BPSG (Si28B6P4O75 model, Si:B:P = 14:3:2), reaction Si-O + NH3 → Si-NH2 + H-O of one molecule with one Si-O bond, at one 1.61 Å bond picked as typical, with the attacked Si bonded to 4 O, and the leaving O to 2 Si at an angle of 150° to the bond | transition-state theory on r2SCAN+rVV10 (remark: not checked against measurements; the glass is a bond-switching model; other bonds change too; no tunnelling or back reaction) | decadic logarithm of the rate in s⁻¹, normalised per bond, with the dissolved molecules in equilibrium with 1 bar of gas at 400 °C: -9.2 | decadic logarithm of the rate in s⁻¹, normalised per bond, with the dissolved molecules in equilibrium with 1 bar of gas at 900 °C: -3.2